Simulation summary

Within ωB97X-D3(BJ), the gas-phase abstraction Rh(EtCp)(chd) + Br → Rh(cyclo[C(CHCH3)CHCHCHCH])(chd) + HBr (chd: 1,3-cyclohexadiene) is found to have a first reactant's reacting C–H bond length of 1.10 Å, a MBO(C–H) for the reacting bond in the first reactant of 0.94, a Hirshfeld charge q_Rh in reactant 1 of 0.33 e and a Hirshfeld partial charge on C at the reaction center of the first reactant of -0.07 e.
Within ωB97X-D3(BJ), the reactant complex of the gas-phase abstraction Cu(P(CH3)3)Cp + NH2 → Cu(P(CH2)(CH3)2)Cp + NH3 (multiplicity: doublet) is found to have a C–H distance (bond broken in the reaction) of 1.10 Å, a Mayer bond index of the C-H bond that the reaction cleaves of 0.93, a N–H distance (bond formed in the reaction) of 2.67 Å and a N–H Mayer BO (bond made in the reaction) of 0.00.